At the r2SCAN level, Y4SbTe3 in P-3m1, trigonal shows a bulk modulus B of 65 GPa.
At the r2SCAN+U level, Cs2NiInO4 (cesium nickel indium oxide) in Cmc2_1, orthorhombic shows a bulk modulus B of 38 GPa.